With r²SCAN, we obtain for AgAu2Ca6 [Immm] a Drude plasma energy ħΩ_p of 2.44 eV, a root-mean-square Fermi velocity of 3.21 ×10⁵ m/s, a figure of merit ρ0λ of 29.0 ×10⁻¹⁶ Ω m², a minimum plasma frequency of 2.23 eV, a highest plasma frequency ωp in any direction of 2.62 eV and a ρ × λ (best axis) of 27.0 ×10⁻¹⁶ Ω m².

Calculations on Rh4SnZr3 [Pm] with r²SCAN yield a Drude plasma energy ħΩ_p of 2.60 eV, a root-mean-square Fermi velocity of 3.05 ×10⁵ m/s, a figure of merit ρ0λ of 23.5 ×10⁻¹⁶ Ω m², a minimum plasma frequency of 2.37 eV, a highest plasma frequency ωp in any direction of 2.74 eV and a ρ × λ (best axis) of 21.1 ×10⁻¹⁶ Ω m².

Calculations on FeMn [P4/nmm] with r²SCAN yield a Drude plasma energy ħΩ_p of 2.70 eV, a root-mean-square Fermi velocity of 2.53 ×10⁵ m/s, a figure of merit ρ0λ of 18.6 ×10⁻¹⁶ Ω m², a minimum plasma frequency of 2.59 eV, a highest plasma frequency ωp in any direction of 2.91 eV and a ρ × λ (best axis) of 16.7 ×10⁻¹⁶ Ω m².

With r²SCAN, we obtain for Al2NbTi [I-4m2] a Drude plasma energy ħΩ_p of 3.95 eV, a root-mean-square Fermi velocity of 3.82 ×10⁵ m/s, a figure of merit ρ0λ of 13.4 ×10⁻¹⁶ Ω m², a minimum plasma frequency of 3.63 eV, a highest plasma frequency ωp in any direction of 4.51 eV and a ρ × λ (best axis) of 10.9 ×10⁻¹⁶ Ω m².